First-principles data

Calculations on LuSeH (P-6m2) with HSE06 yield a calculated Eg^dir of 2.752 eV and a median optical transition energy E_med of 6.350 eV.
With r2SCAN, we obtain for MnBaSb2O8 (C2/m) (remark: doubtful) an electron band mass of 1.19 m0.
Calculations on 2H-CuYO2 (P63/mmc) (+1.2% isotropic strain within the (10-10) plane) with PET-OMAD-S+D3(BJ) (machine-learned potential) yield a mean atomic volume of 15 Å³ per atom.
With HSE06, we obtain for OsCrNb4B4 (P4/m) a c33 of 470.5 GPa, a c44 of 245.7 GPa, a ν_VRH of 0.222, a longitudinal sound velocity vl (polycrystalline) of 7.774 km s⁻¹, a polycrystalline transverse sound velocity of 4.649 km s⁻¹ and a Debye temperature ΘD from the average sound velocity of 678.9 K.
With rMS-RPBEl, we obtain for Li3Mg4Ge (R-3m) a density of states N(E) averaged over approximately EF ± 0.2 eV of 0.369 states/eV per atom.
Calculations on CaSiSeO6 (P312) with SevenNet-l3i5 (machine-learned potential) yield a mean atomic volume of 11 Å³ per atom.
Calculations on NbZr2B6 (R-3m) with LAK (remark: doubtful: it includes the strain energy of another functional's geometry) yield a formation enthalpy of -0.9 eV atom⁻¹.
With r2SCAN, we obtain for NbRb2Br2I4 (I4/mmm) a density of states N(E) averaged over approximately EF ± 0.2 eV of 0.924 states/eV per atom.